{"compound": "4H-SiC", "space_group": "P63mc", "system": "P on C's site next to Sc on Si's site, 4H polytype, charge +1, spin 1/2, on the quasi-cubic site of C and the quasi-cubic site of Si, about Cs symmetry, nucleus: C with 4 Si at 1.87 to 1.90 Å, 2.77 Å from the atom with the most spin, mean of 2 alike", "method": "DD-PBE0 on HSE06 geometries", "¹³C Fermi contact term a [MHz]": 15.5, "axial component b of the carbon-13 hyperfine tensor (A∥ = a + 2b) [MHz]": 7.72, "Voronoi atomic spin population ρ [electrons]": 0.070}
{"compound": "cubic diamond (C)", "system": "substitutional manganese dopant, charge 0, spin 1/2, about D2d symmetry, nucleus: C with 4 C at 1.53 to 1.55 Å, 3.92 Å from the atom with the most spin, mean of 8 alike", "method": "PBEsol on HSE06 geometries", "¹³C Fermi contact term a [MHz]": -0.84, "axial component b of the carbon-13 hyperfine tensor (A∥ = a + 2b) [MHz]": -0.16, "Voronoi atomic spin population ρ [electrons]": -0.001}